Calculated properties

Compound & Space group & System & expt. & Theory & Remark & Result \\
\hline
Cu2HgSnTe4 & I-42m & - & - & DFT-PBEsol & - & mean surface energy of the equilibrium shape 0.361 J/m²; share of the equilibrium shape on its main form of face 34 %; flatness of the equilibrium shape 1.09; elongation of the equilibrium shape 1; sphericity of the equilibrium shape 0.96; formation energy of a 5 nm particle -0.026 eV per atom \\
rhombohedral Cd$_3$Li$_3$Sn & #166 & - & - & DFT-r2SCAN & - & formation energy -0.29 eV per atom \\
orthorhombic AgBaSe$_3$Y & #63 & - & - & r2SCAN+rVV10 & - & formation energy -1.81 eV per atom \\
rhombohedral GaO$_4$ScZn & #160 & - & - & DFT-HSE06 & - & volume 11.3 Å³ per atom \\
Sc7CrB16 & P6/mmm & - & - & DFT-PBEsol & - & shear modulus 215 GPa; Young's modulus 480 GPa \\
Cu2GeS3 & Imm2 & - & Cu2GeS3 (Cc): formation enthalpy = -226 kJ/mol, or -0.39 eV/atom (298 K, EMF) & DFT-HSE06 & - & formation energy -0.43 eV per atom \\
NaGaTe2 & I4/mcm & - & - & DFT-r2SCAN & - & energy of the cheapest swap of two unlike atoms 2.20 eV \\
(100)-oriented tetragonal Ba$_4$Bi$_2$O surface & #107 & atoms: as cut & - & r2SCAN+rVV10 & - & semilocal ionisation energy 3.34 eV; semilocal electron affinity 2.48 eV \\
monoclinic As$_{12}$Ge$_8$Mg$_8$NP$_3$ & #5 & - & - & r2SCANh & - & calculated band gap with spin-orbit coupling 1.58 eV; density 4.04 g/cm³; energy above competing phases 65 meV/atom \\
post-perovskite MgGeO3 & Cmcm & (130) surface & - & r2SCAN+rVV10 & - & ionization potential 5.50 eV \\
double perovskite Ba$_2$LiO$_6$Re & - & - & - & DFT-r2SCAN & - & elongation of the equilibrium shape 1; flatness of the equilibrium shape 1; share of the equilibrium shape on its main form of face 56 %; mean surface energy of the equilibrium shape 0.673 J/m²; formation energy of a 5 nm particle -2.518 eV per atom; sphericity of the equilibrium shape 0.91 \\
(101)-oriented tetragonal Co$_2$Ga$_4$Mn surface & #123 & - & - & DFT-r2SCAN & - & work function 4.28 eV \\
(0001)-oriented rhombohedral CoFe$_4$Ge$_2$ surface & #166 & - & - & RPBE & on (0001), nearest to Co & barrier to splitting gaseous NH3 in RPBE 0.87 eV; barrier to splitting adsorbed NH3 in RPBE 1.51 eV; transition-state energy for splitting NH3 in RPBE 0.87 eV; energy of NH3's fragments side by side in RPBE 0.33 eV \\
trigonal As$_2$Mg$_2$Zn & #156 & - & - & QSGW with the vertex & - & band gap by QSGW with the vertex 1.45 eV; least direct gap by QSGW with the vertex 1.66 eV \\
monoclinic Al$_{21}$Ho$_4$Ni$_{10}$ & #12 & H$_{i}$ center & - & DFT-r2SCAN & 4f moments left out & binding energy of one added H atom 0.03 eV; volume that one added H atom takes up 2.0 Å³; change of the cell's net moment with one H atom added 0.00 μB \\
tetragonal Cu$_9$Ga$_2$Y & #141 & - & - & DFT-r2SCAN & - & net magnetic moment 0.00 μB per atom \\